{"formula": "distrontium diborate", "sg": "P-1", "xc": "DFT-r2SCAN", "hole effective mass mh* at 16° to the [1−10] axis [mₑ]": 4.2, "mh at 19° to the (001) plane normal [mₑ]": 9.1, "hole effective mass at 26° from the normal to the bc plane [mₑ]": 15}
{"formula": "ordered Mg₀.₅Cd₀.₅Te", "sg": "P3m1", "xc": "r²SCAN+rVV10", "hole effective mass mh* in the (001) plane [mₑ]": 0.74, "effective mass of holes in the c direction [mₑ]": 2.1}
{"formula": "W₃ZrTl₂O₁₂", "sg": "C2", "xc": "DFT-r2SCAN", "hole mass 2° off the a-axis [mₑ]": 1.6, "hole effective mass along b [mₑ]": 4.8, "mh at 2° to the (001) plane normal [mₑ]": 22}
{"formula": "C₂₃H₃₄O₃", "sg": "P1", "xc": "r²SCAN+rVV10", "hole effective mass at 8° from the b axis [mₑ]": 32}